| Crystal | Symmetry | Case | Functional | Remark | Result |
|---|---|---|---|---|---|
| ordered Hf₀.₅Zr₀.₅O₂ | Pc | Sc_Hf defect, net spin 1 μB at charge 0 and 0 μB at charge -1 | HSE06 | the same atoms are lower as another defect; the host also self-traps holes; such energies were too low in their lab check | Franck-Condon photoionization energy for hole release from charge 0 2.02 eV |
| β-gallium(III) oxide | - | N_O–V_Ga complex, on the Ga site with 4 O neighbours at a mean 1.84 Å and the O site with 3 Ga neighbours at a mean 1.87 Å, net spin 0 μB at charge -2 and 1 μB at charge -3 | HISS | one charge is never the lowest (negative U); a lower electronic state was found; the pair isn't bound at some charges; such values missed their lab check | vertical optical transition energy for electron ionization at q = -3 4.44 eV |
| monoclinic hafnia | - | Sc_Hf–Cuᵢ complex, net spin 0 μB at charge 0 and 1 μB at charge -1, in a metastable form at charge 0 | r2SCAN | one charge is never the lowest (negative U); such energies were too low in their lab check | vertical optical transition energy for electron ionization at q = -1 1.47 eV |